Computed values

* amorphous SiO2 with 4.1 Si-CH3 per nm², reaction MoOCl4 → MoOCl3* + Cl* (opening one of the surface's Si-O bonds), 1.45 nm² cell, gas at 10 Pa: transition-state theory on optB88-vdW//r2SCAN+rVV10 (remark: r2SCAN+rVV10 missed its lab check on sticking probabilities; a higher saddle may lie on the way; may include the release of crowding strain; one patch of a glass that a learned potential made; the slab may have a lower form; with estimated vibrations) log10 of the rate constant of the reaction from the adsorbed state in s⁻¹ (250 °C) -1.3